Compound	Space group	Case	Theory	Remark	Result
ordered Hg0.125Zn0.875Se	Pm	neutral selenium vacancy (site 5 of 8), 32-atom cell, from the pure elements	HSE06	doubtful: it includes the strain energy of another functional's geometry	defect formation enthalpy ΔHf 2.39 eV
Zn3Cd2S4Se	Imm2	(010) slab, 7.9 Å film	HISS	-	theoretical electronic band gap 2.90 eV